Simulation summary

- monoclinic zirconium dioxide [P2$_{1}$/c], C$_{\mathrm{O}}$-C$_{\mathrm{O}}$, charge -2, on the O site with 4 Zr at 2.15 to 2.27 Å and the O site with 3 Zr at 2.05 to 2.16 Å, atom: Zr with 5 O at 2.04 to 2.51 Å and 2 C at 2.13 to 2.19 Å, 2.1 Å from the defect: r2SCAN Bader charge of Zr (ground state) 2.37 e, change in the Bader charge of Zr (from the perfect crystal) -0.29 e